hybrid DFT (HSE06) run on (1 1 0) monoclinic ordered InAs₀.₄Sb₀.₆ surface (space group C2/m, monoclinic), 7.8 Å thick film (remark: doubtful: the cells may differ in a second way, such as a distortion that only some of them made, so their differences needn't come from the stated change) finished: density of electronic states g(E) within roughly 0.2 eV on either side of the Fermi level = 0.141 states/eV per atom
DFT (PBEsol) run on orthorhombic MgPdAu₆ intermetallic (space group Fmmm, orthorhombic), (1 1 0)-oriented surface, 4.7 Å thick film finished: density of electronic states g(E) within roughly 0.2 eV on either side of the Fermi level = 0.308 states/eV per atom